Computed values

r2SCAN run on Hf₄FeCu (P4/mmm) finished: minimum hafnium–iron bond distance d_min = 2.73 Å, minimum hafnium–copper bond distance d_min = 2.83 Å
r²SCAN+rVV10 run on La₃CI₅ (P-1) finished: C–C nearest-neighbor distance = 1.40 Å, minimum lanthanum–carbon bond distance d_min = 2.37 Å, minimum lanthanum–iodine bond distance d_min = 3.13 Å
r2SCAN run on MnPtZn₂ (I4/mmm) finished: minimum manganese–zinc bond distance d_min = 2.71 Å, minimum platinum–zinc bond distance d_min = 2.71 Å
r2SCAN run on Na₂Si₃P₃ (C2/m) finished: minimum silicon–phosphorus bond distance d_min = 2.24 Å, minimum sodium–phosphorus bond distance d_min = 2.98 Å
r2SCAN run on Sr2MgPt4Ga3 (P-4m2) finished: minimum platinum–gallium bond distance d_min = 2.54 Å, minimum magnesium–platinum bond distance d_min = 2.63 Å, minimum strontium–platinum bond distance d_min = 3.25 Å
r2SCAN run on PbTi(BO₃)₂ (R-3) finished: minimum boron–oxygen bond distance d_min = 1.37 Å, minimum titanium–oxygen bond distance d_min = 1.96 Å, minimum lead–oxygen bond distance d_min = 2.59 Å
r²SCAN+U run on Co₂ScSbO₆ (R3) finished: minimum antimony–oxygen bond distance d_min = 1.97 Å, minimum cobalt–oxygen bond distance d_min = 2.03 Å, minimum scandium–oxygen bond distance d_min = 2.05 Å
r2SCAN run on Ba₂MgGa₃ (Cm) finished: Ga–Ga nearest-neighbor distance = 2.68 Å, minimum magnesium–gallium bond distance d_min = 2.88 Å, minimum barium–gallium bond distance d_min = 3.37 Å
r²SCAN+rVV10 run on AgAsSe2 (R-3) finished: minimum arsenic–selenium bond distance d_min = 2.39 Å, minimum silver–selenium bond distance d_min = 2.68 Å
r2SCAN run on Ti₄BBi (P2₁/m) finished: minimum titanium–boron bond distance d_min = 2.31 Å, minimum titanium–bismuth bond distance d_min = 2.80 Å
r2SCAN run on Na2SnH2F8 (C2/m) finished: minimum hydrogen–fluorine bond distance d_min = 0.96 Å, minimum tin–fluorine bond distance d_min = 1.97 Å, minimum sodium–fluorine bond distance d_min = 2.33 Å
r2SCAN run on La2Ni3RuGe4 (P-4m2) finished: minimum nickel–germanium bond distance d_min = 2.41 Å, minimum ruthenium–germanium bond distance d_min = 2.46 Å, minimum lanthanum–nickel bond distance d_min = 3.18 Å
r2SCAN run on W3MnIr4 (I4/mmm) finished: minimum manganese–iridium bond distance d_min = 2.71 Å, minimum tungsten–iridium bond distance d_min = 2.71 Å
r²SCAN+rVV10 run on KCdAsBr₆ (P312) finished: minimum arsenic–bromine bond distance d_min = 2.66 Å, minimum cadmium–bromine bond distance d_min = 2.77 Å, minimum potassium–bromine bond distance d_min = 3.22 Å
r2SCAN run on GdIrSi₃ (I4mm) finished: minimum iridium–silicon bond distance d_min = 2.33 Å, minimum gadolinium–silicon bond distance d_min = 3.07 Å
r²SCAN+rVV10 run on C₂₁H₃₄O₄SSi (P1) finished: minimum hydrogen–oxygen bond distance d_min = 0.97 Å, minimum hydrogen–carbon bond distance d_min = 1.08 Å, C–C nearest-neighbor distance = 1.33 Å, minimum carbon–oxygen bond distance d_min = 1.42 Å, minimum oxygen–sulfur bond distance d_min = 1.45 Å, minimum silicon–oxygen bond distance d_min = 1.66 Å
r2SCAN run on Pa2TeO8 (C2/m) finished: minimum tellurium–oxygen bond distance d_min = 1.88 Å, minimum protactinium–oxygen bond distance d_min = 2.09 Å
r²SCAN+rVV10 run on C₈H₂₂Al₂F₂N₂O₈P₂ (P-1) finished: minimum nitrogen–hydrogen bond distance d_min = 1.04 Å, minimum hydrogen–carbon bond distance d_min = 1.09 Å, minimum phosphorus–oxygen bond distance d_min = 1.51 Å, minimum aluminum–fluorine bond distance d_min = 1.66 Å
r2SCAN run on Sr₃Ga₂N₄ (C2/c) finished: minimum gallium–nitrogen bond distance d_min = 1.98 Å, minimum strontium–nitrogen bond distance d_min = 2.58 Å
r2SCAN run on YAg₃Ti₄O₁₂ (Im-3) finished: minimum titanium–oxygen bond distance d_min = 1.96 Å, minimum silver–oxygen bond distance d_min = 2.21 Å, minimum yttrium–oxygen bond distance d_min = 2.58 Å
r2SCAN run on BaMg2Pt (Cmcm) finished: minimum magnesium–platinum bond distance d_min = 2.75 Å, minimum barium–platinum bond distance d_min = 3.26 Å
r2SCAN run on La₁₁Ni₄Zn₉ (Cmmm) finished: minimum lanthanum–nickel bond distance d_min = 2.79 Å, minimum nickel–zinc bond distance d_min = 2.81 Å, Zn–Zn nearest-neighbor distance = 2.81 Å, minimum lanthanum–zinc bond distance d_min = 3.18 Å
r2SCAN run on DyWB₄ (Pbam) finished: B–B nearest-neighbor distance = 1.76 Å, minimum tungsten–boron bond distance d_min = 2.36 Å, minimum dysprosium–boron bond distance d_min = 2.67 Å
r2SCAN run on Sr(PF₆)Cl (R3m) finished: minimum phosphorus–fluorine bond distance d_min = 1.61 Å, minimum strontium–fluorine bond distance d_min = 2.56 Å, minimum strontium–chlorine bond distance d_min = 2.98 Å
r2SCAN run on SrP2O6 (P21/c) finished: minimum phosphorus–oxygen bond distance d_min = 1.47 Å, minimum strontium–oxygen bond distance d_min = 2.44 Å
r²SCAN+U run on Co₂ThPaO₈ (I-4m2) finished: minimum cobalt–oxygen bond distance d_min = 1.78 Å, minimum protactinium–oxygen bond distance d_min = 2.21 Å, minimum thorium–oxygen bond distance d_min = 2.32 Å
r2SCAN run on RhIrPdPt (R3m) finished: minimum rhodium–iridium bond distance d_min = 2.64 Å, Pd–Pd nearest-neighbor distance = 2.73 Å, Pt–Pt nearest-neighbor distance = 2.73 Å
r2SCAN run on Y₂V₄Zn₃N₃ (C2/c) finished: minimum vanadium–nitrogen bond distance d_min = 1.99 Å, minimum yttrium–nitrogen bond distance d_min = 2.35 Å, Zn–Zn nearest-neighbor distance = 2.66 Å
r²SCAN+rVV10 run on SrY₂S₄ (Cmcm) finished: minimum yttrium–sulfur bond distance d_min = 2.65 Å, minimum strontium–sulfur bond distance d_min = 2.90 Å
r2SCAN run on Zr₄ZnGaN₂ (P-6m2) finished: minimum zirconium–nitrogen bond distance d_min = 2.26 Å, minimum zirconium–gallium bond distance d_min = 2.92 Å, minimum zirconium–zinc bond distance d_min = 2.93 Å
r2SCAN run on Ba₃CaTi₂O₈ (P-3m1) finished: minimum titanium–oxygen bond distance d_min = 1.78 Å, minimum calcium–oxygen bond distance d_min = 2.30 Å, minimum barium–oxygen bond distance d_min = 2.43 Å
r2SCAN run on Y2Fe3Ir2B4 (Fmmm) finished: minimum iron–boron bond distance d_min = 2.05 Å, minimum iridium–boron bond distance d_min = 2.12 Å, minimum yttrium–boron bond distance d_min = 2.93 Å